DFT results

With DFT-r2SCAN, we obtain for Si substituting for As (site 4 of 5) in ordered In0.2Ga0.8As in Cm (1 of 15 replaced) a calculated width of the largest electronic gap close to EF of 0.748 eV and a calculated energy separation between the highest filled and lowest empty states of 0.000 eV. When In0.2Ga0.8As (alloy, F-43m) is measured, the band gap is 1.13 eV (film, 300 K, direct, epitaxial single crystal on (100) GaAs, n = 1e17 to 1e18 cm-3, electroreflectance).